Calculated properties

Calculations on ordered TiSi0.5Ge0.5O4 (space group #71) (+1.5% (001) biaxial strain) with PBEsol yield a hole mass (harmonic mean over directions) of 1.654 m_e, an energy relative to the unstrained cell of 8.476 meV/atom and a mean in-plane stress, positive in tension of 9.746 GPa. Calculations on AgInPCl (space group #156) with PBE yield a hole mass (harmonic mean over directions) of 0.199 m_e, a shear modulus (Hill average) of 16.75 GPa, a Young's modulus (Hill average) of 44.35 GPa, an elastic constant C11 of 70.57 GPa and an elastic constant C12 of 32.39 GPa. With PBE, we obtain for Li2BiNbO6 (space group #146) (remark: doubtful) a hole mass (harmonic mean over directions) of 2.394 m_e. Calculations on Ba3HfTi2O9 (space group #38) with rSCAN (remark: doubtful) yield a hole mass (harmonic mean over directions) of 1.380 m_e. Calculations on GeSi2O6 (space group #21) ((001) plane strained biaxially by +3%, remaining dimensions unchanged) with PBE (remark: doubtful) yield a hole mass (harmonic mean over directions) of 2.781 m_e. With LDA, we obtain for LaBiAl2O6 (space group #121) (-0.75% [100] uniaxial strain) (remark: doubtful) a hole mass (harmonic mean over directions) of 1.394 m_e. With PBEsol, we obtain for Nb2O5 (space group #65) (-1% [001] uniaxial strain) (remark: doubtful) a hole mass (harmonic mean over directions) of 1.944 m_e. Calculations on Ca2TiSnO6 (space group #123) with PBE yield a hole mass (harmonic mean over directions) of 1.164 m_e. With revPBE, we obtain for a sheet of PbMnCl2I2 (+1.2% biaxial strain in its plane) a hole mass (harmonic mean over directions) of 2.052 m_e and a largest spin moment on one atom of 4.336 μB. With PBEsol, we obtain for ordered CaZr0.5Ti0.5O3 (space group #87) (remark: doubtful) a hole mass (harmonic mean over directions) of 0.723 m_e. With r2SCAN+rVV10, we obtain for cubic K2SnBr6 (space group #225) (remark: doubtful) a hole mass (harmonic mean over directions) of 1.233 m_e. With r2SCAN, we obtain for Li3NbO4 (space group #62) (remark: doubtful) a hole mass (harmonic mean over directions) of 4.127 m_e.